Simulation summary

According to BLYP, tetragonal ordered LiMg0.5Zn0.5Sb (P-4m2) has a bulk modulus of 36 GPa.

At the DFT (LDA) level, monoclinic caesium nitrite (CsNO2) (C2) shows a hole mass (harmonic mean over directions) of 3.060 m_e.

At the rSCAN level, monoclinic Rb2MgZnSTe2 (Cm) (at the lattice parameters of K2MgZnSTe2) shows a calculated smallest direct gap of 2.711 eV.

According to SevenNet-0 (machine-learned potential), Y6C2NO3 (C2/m) (at 4 GPa) has a lowest optical phonon at the zone centre (negative if imaginary) of 115.8 cm⁻¹.

At the PET-OMat-S (machine-learned potential) level, rhombohedral ordered Mg0.2Hg0.6Zn0.2Te (R3m) shows a lowest optical phonon at the zone centre (negative if imaginary) of 18.72 cm⁻¹.

At the LDA+U level, orthorhombic ordered Mg0.5Cd0.5Te (Pmc2_1) shows a mean electronic relative permittivity of 6.930 and a long-wavelength refractive index (mean over directions) of 2.632.

At the PET-OMat-S (machine-learned potential) level, La2O2Se (I4/mmm) (+1% biaxial strain in the (001) plane, other dimensions held) shows an energy relative to the unstrained cell of 2.324 meV/atom and a mean in-plane stress, positive in tension of 1.681 GPa.

According to DFT-PBEsol, ZrSeH2 (R3m) has a formation energy of -0.9 eV per atom.

At the PET-MAD-S 1.6 (machine-learned potential) level, MgCu2SnTe4 (I-4) shows an elastic constant C44 of 25.33 GPa, a Poisson's ratio (Hill average) of 0.335, a longitudinal speed of sound in a polycrystal of 3.544 km/s, a transverse speed of sound in a polycrystal of 1.765 km/s and an elastic Debye temperature of 189.8 K.

At the optB86b-vdW level, tetragonal ordered In0.4Ga0.2Al0.4N (I-4m2) shows a hole mass (harmonic mean over directions) of 0.354 m_e.

According to DFT-r2SCAN, rhombohedral strontium carbonate (SrCO3) (R3m) (uniaxially strained by -1% along [1-100]) has a mean transverse strain of 0.367 %.

According to DFT-PBEsol, Ba2HfS2Se2 (I4/mmm) (+1.2% biaxial strain in the (001) plane) has a lowest optical phonon at the zone centre (negative if imaginary) of 52.80 cm⁻¹.